DFT results

formula; symmetry; system; functional; remark; result
Ca₅Ni₁₅B₄(101̄0); P6₃/mmc, No. 194; terminated by Ca₅Ni₅B₂ over 8 Ni; r2SCAN meta-GGA; -; work function 3.64 eV
aluminum selenite(101̄0); P6₃/m, No. 176; terminated by O over Se and 2 O; r2SCAN meta-GGA; -; calculated gap at face 3.86 eV
LiMg₄Os₂H₁₃(101̄1); P6₃/mmc, No. 194; terminated by MgH over MgH₃; r2SCAN meta-GGA; -; "outer atoms move out from slab middle (H) 0.36 Å; outer atoms move out from slab middle (Mg) -0.37 Å"
B-type scandium oxide; C2/m, No. 12; excess electron self-trapped as a small polaron; r2SCAN meta-GGA; -; "trapping energy 0.24 eV; level below conduction band 0.85 eV; distortion energy 0.61 eV"
Sn(SCN)F(010); Pnma, No. 62; terminated by Sn(SCN)F over Sn(SCN)F, from the bulk band edges; r2SCAN+rVV10; -; electron affinity 2.74 eV
quartz (silica); P3₂21, No. 154; V(Si)-Zr(Si) pair; r2SCAN meta-GGA; "Zr_Si–v_Si(-2) can rearrange into a lower defect; Zr_Si–v_Si(-2) may not be converged; Zr_Si–v_Si(-4) can rearrange into a lower defect; Zr_Si–v_Si(-4) has rearranged away from the named sites; Zr_Si–v_Si(-4) may not be converged; Zr_Si–v_Si can rearrange into a lower defect"; transition level above valence band (-2/-4) 4.98 eV
Sr₂InTaO₆; C2/m, No. 12; V(Ta) center; r2SCAN with HSE06 band edges; further charges may be stable; "transition level above valence band (+2/+1) 1.56 eV; transition level below conduction band (+2/+1) 4.16 eV; transition level above valence band (+1/-1) 1.57 eV; transition level below conduction band (+1/-1) 4.16 eV; transition level above valence band (-1/-3) 2.20 eV; transition level below conduction band (-1/-3) 3.52 eV"
NiMn₂O₆(101̄1); P3̄1m, No. 162; terminated by O over O and Mn; r2SCAN meta-GGA; -; work function 6.97 eV
Ba₂Hf₃O₈; C2/m, No. 12; V(Hf) center, 4h site at (0, 0.26, 0.5), under the most favorable growth conditions for the defect; r2SCAN with HSE06 band edges; further charges may be stable; formation energy with Fermi level in mid gap 2.22 eV
MnCo₄Ge₆(110); I4̄2m, No. 121; terminated by Ge over Co and, on the other side, terminated by MnCo₂Ge₂ over Ge; r2SCAN meta-GGA; -; "mean surface energy 1.32 J/m²; mean tensile surface stress averaged over directions 1.4 N/m"
ordered ZnSe₀.₅S₀.₅(001); P4̄m2, No. 115; terminated by a half-occupied layer of Zn over S, from the bulk band edges; r2SCAN meta-GGA; -; ionization potential 5.72 eV
monoclinic lanthanum vanadate; -; Cl(O) center, Wyckoff 4e, x = 0.34, y = 0.61, z = 0.02; r2SCAN with HSE06 band edges; -; "transition level above valence band (+1/0) 3.38 eV; transition level below conduction band (+1/0) 1.77 eV"